First-principles data

α-cristobalite SiO2(101) with 4.9 Q³ silanols/nm², Zr atom (in C6H17N3Zr; bonded to 3 N and C, and to 2 O of the surface) of the adsorbed product of the step O-Zr(NMe2)3* + O → O-Zr(NMe2)2(NMeCH2)* + OH (earlier: Zr(NMe2)4 binds at O-H and loses NMe2 as HNMe2), coverage 0.61 per nm²
functional: PBEsol ΔSCF on r2SCAN+rVV10 geometries
remark: its lab check passed, but had no case like this; its calibration, in a metal, may not carry over; the product may have lower forms; less sure for a transition metal in a compound
core-level Zr 3d5/2 binding energy (from the vacuum level of the adsorbate-free surface, calibrated to one measured line): 185.65 eV